LaIrIn5 (space group P4/mmm), r2SCAN structure / r²SCAN+SOC + Boltzmann transport with a constant mean free path (remark: not checked against measurements) / relative resistivity change in a transverse magnetic field (orbital effect, averaged over three axes, B times mean free path of 100 T nm) 2.0 % / relative resistivity change in a transverse magnetic field (orbital effect, averaged over three axes, B times mean free path of 1000 T nm) 48 % / orbital contribution to the longitudinal magnetoresistance at Bλ = 100 T nm, averaged over x, y and z 0.53 % / orbital contribution to the longitudinal magnetoresistance at Bλ = 1000 T nm, averaged over x, y and z 12 %
zirconium telluride Zr5Te4 (space group No. 87), r2SCAN-relaxed structure / HSE06 + Boltzmann transport with a constant mean free path (remark: not checked against measurements) / relative resistivity change in a transverse magnetic field (orbital effect, averaged over three axes, B times mean free path of 100 T nm) 2.3 % / relative resistivity change in a transverse magnetic field (orbital effect, averaged over three axes, B times mean free path of 1000 T nm) 64 % / orbital contribution to the longitudinal magnetoresistance at Bλ = 100 T nm, averaged over x, y and z 1.2 % / orbital contribution to the longitudinal magnetoresistance at Bλ = 1000 T nm, averaged over x, y and z 33 %
ThCr2Si2-type Co2Si2Sr, r2SCAN-relaxed structure / HSE06 + Boltzmann transport with a constant mean free path (remark: not checked against measurements) / relative resistivity change in a transverse magnetic field (orbital effect, averaged over three axes, B times mean free path of 100 T nm) 0.21 % / relative resistivity change in a transverse magnetic field (orbital effect, averaged over three axes, B times mean free path of 1000 T nm) 9.3 % / orbital contribution to the longitudinal magnetoresistance at Bλ = 100 T nm, averaged over x, y and z 0.038 % / orbital contribution to the longitudinal magnetoresistance at Bλ = 1000 T nm, averaged over x, y and z 1.0 %
titanium germanide Ti6Ge5 (space group No. 72), geometry optimized at the r²SCAN level, axis convention c < a < b / r²SCAN+SOC + Boltzmann transport with a constant mean free path (remark: not checked against measurements) / relative resistivity change in a transverse magnetic field (orbital effect, averaged over three axes, B times mean free path of 100 T nm) 4.6 % / relative resistivity change in a transverse magnetic field (orbital effect, averaged over three axes, B times mean free path of 1000 T nm) 96 % / orbital contribution to the longitudinal magnetoresistance at Bλ = 100 T nm, averaged over x, y and z 2.0 % / orbital contribution to the longitudinal magnetoresistance at Bλ = 1000 T nm, averaged over x, y and z 30 %